When the Be_Sb defect in stibnite Sb₂S₃ in Pnma, no. 62 (at the 4c position, 6 × S at ⟨d⟩ = 2.84 Å) is calculated with DD-RSH-CAM, the nearest-neighbour Be–S distance, charge state +1 is 2.08 angstrom, the distance of the Be atom from the lattice site, charge +1 is 0.71 angstrom, the nearest-neighbour Be–S distance, charge state -1 is 2.02 angstrom and the distance of the Be atom from the lattice site, charge -1 is 1.09 angstrom.